yttrium boride (Y₅B) in P2₁/c; r2SCAN; density 4.38 g/cm^3; decomposition energy (negative if stable) 22 meV atom⁻¹; electronic DOS g(E_F) 0.77 per eV per atom
intermetallic Mn₄Pt₃Al₄ in P4/mmm; r2SCAN; density 9.11 g/cm^3; cohesive energy 4.76 eV per atom; electronic DOS g(E_F) 0.38 per eV per atom
iridium silicide (Ir₄Si₃) in R3̄m; r2SCAN; density 14.56 g/cm^3; decomposition energy (negative if stable) 103 meV atom⁻¹; cohesive energy 6.66 eV per atom; electronic DOS g(E_F) 0.20 per eV per atom
indium tungsten oxide (In₄WO₅) in P2₁/c; r2SCAN; density 7.00 g/cm^3; decomposition energy (negative if stable) 37 meV atom⁻¹; cohesive energy 4.70 eV per atom; electronic DOS g(E_F) 0.12 per eV per atom
Sn2MoO7 in P21/c; r2SCAN+rVV10; density 6.15 g/cm^3; decomposition energy (negative if stable) 28 meV atom⁻¹; cohesive energy 5.27 eV per atom
Ba8MgCdSc2Ru2Mo2O24 in Pmm2; r2SCAN+U+rVV10; density 6.44 g/cm^3; decomposition energy (negative if stable) 6 meV atom⁻¹
barium zirconium selenide (BaZrSe₃) in Pnma; r2SCAN+rVV10; density 5.50 g/cm^3; decomposition energy (negative if stable) 27 meV atom⁻¹; cohesive energy 5.20 eV per atom
barium copper niobium oxide (BaCu₃NbO₅) in P1̄; r2SCAN; density 5.86 g/cm^3; decomposition energy (negative if stable) 40 meV atom⁻¹; cohesive energy 5.38 eV per atom
LiMn2O3 in C2/m; r2SCAN+U; density 4.74 g/cm^3; decomposition energy (negative if stable) 22 meV atom⁻¹; electronic DOS g(E_F) 0.24 per eV per atom
In2SiTe5 in Imm2; r2SCAN+rVV10; density 5.44 g/cm^3; decomposition energy (negative if stable) 59 meV atom⁻¹; cohesive energy 3.09 eV per atom
intermetallic Th₂Mn₃Al in R3̄m; r2SCAN; density 8.75 g/cm^3; decomposition energy (negative if stable) 9 meV atom⁻¹; cohesive energy 4.35 eV per atom; electronic DOS g(E_F) 0.92 per eV per atom
niobium manganese boride (Nb₂MnB₂) in P4/mbm; r2SCAN; density 7.57 g/cm^3; decomposition energy (negative if stable) 45 meV atom⁻¹; cohesive energy 6.33 eV per atom; electronic DOS g(E_F) 0.60 per eV per atom
TlGeSe3 in Cc; r2SCAN; density 5.53 g/cm^3; decomposition energy (negative if stable) 29 meV atom⁻¹; cohesive energy 3.06 eV per atom
CuHfO3 in P63/mmc; r2SCAN+U; density 8.68 g/cm^3; decomposition energy (negative if stable) 250 meV atom⁻¹
GeO₇V₂ in Cmmm; r2SCAN+rVV10; density 4.38 g/cm^3; decomposition energy (negative if stable) 240 meV atom⁻¹; cohesive energy 5.47 eV per atom
yttrium nickel hafnium nitride (YNiHfN₃) in C2; r2SCAN; density 8.73 g/cm^3; decomposition energy (negative if stable) 11 meV atom⁻¹; cohesive energy 6.30 eV per atom